{"formula": "C4H8Cd3N6O10S2", "sg": "P21/c", "xc": "r2SCAN+rVV10", "me* (DOS) [m0]": 0.63, "effective conduction band density of states (300 K) [cm^-3]": 1.3e+19, "energy separation to the next conduction band [eV]": 0.65, "hole mass [m0]": 15, "m*_DOS,h [m0]": 16, "effective DOS Nv (T = 300 K) [cm^-3]": 1.6e+21}